Computed values

According to r2SCAN, In6GaTe4Se3 (Cm) has a lattice constant a of 7.366 Å, a b-axis lattice constant of 4.253 Å and a c-axis length of 24.77 Å.

According to r2SCAN, a Hf atom occupying a Nb lattice site in monoclinic NbLaCa<sub>2</sub>O<sub>6</sub> (Pc, no. 7) (1 in 4) has a lattice constant a of 5.669 Å, a b-axis lattice constant of 5.925 Å, a c-axis length of 9.942 Å, an average bond length at the dopant site (6 nearest neighbors) of 2.079 Å and a relative change in volume per atom of 0.950 %.